When Zn_Li in MnLiAs [P4/nmm] (on 1 of 8 sublattice sites) is calculated with GGA-PBEsol, the total magnetization of the cell is 0.000 μB and the maximum local spin moment is 3.305 μB.

We ran GGA-PBEsol on Te substituting for Cl (site 2 of 3) in Li6Cl5Br [P2/m] (1 in 10) (remark: doubtful: the moment doesn't fit the electron count, so bands are partly filled on this k-mesh) and found that its total magnetization of the cell is 0.777 μB and its maximum local spin moment is 0.316 μB.